We ran PBEsol on HSE06 geometries on the V_{B}-O_{N} associate in BN (boron nitride) (F-43m) (charge 0, spin 1, about C3v symmetry, nucleus: B with 4 N at 1.52 to 1.58 Å, 1.52 Å from the atom with the most spin, mean of 6 alike) and found that its ¹¹B Fermi contact term A_iso is -5.14 MHz, its dipolar hyperfine coupling T of ¹¹B (A∥ = a_iso + 2T) is 1.29 MHz, its nuclear quadrupole coupling constant of ¹¹B is -0.48 MHz and its net spin within the atom's Voronoi cell is 0.003 electrons. When Os_{Ga} in ZB gallium arsenide (total magnetization (μB): 1 for q = 0, 2 for q = -1) is calculated with HSE06 (remark: the spin is unsure; from an extrapolated curve; such barriers missed their lab check, and real ones can be far lower), the hole capture barrier Eb (classical, CCD, initial charge state q = -1) is 1.84 eV.